Simulation summary

Compound, Symmetry, Functional, ΔE_f [eV atom⁻¹]
tetragonal Ru2Si3, "P-4c2, No. 116", DFT-r2SCAN, -0.59
W3Se5S, "Cmc21, No. 36", HSE06+D3, -0.68